Calculated properties

- HfZrCoNi (F-43m): r2SCAN local magnetic moment on Hf -0.17 μ_B, local magnetic moment on Zr -0.19 μ_B, local magnetic moment on Co 1.44 μ_B, local magnetic moment on Ni -0.42 μ_B